Simulation summary

Calculations on AgCoO2 in P63/mmc with HSE06 yield a maximum phonon frequency ω_max at Γ (HSE06, no NAC) of 729 cm-1, an IR intensity of the strongest mode (HSE06) of 1296 km/mol per formula unit, a HSE06 total integrated infrared absorption intensity per unit volume of 37.75 km/mol per Å³, a fraction of the total IR intensity in the strongest line (HSE06) of 79 % and a strongest IR-active phonon frequency from the HSE06 hybrid functional of 590 cm-1.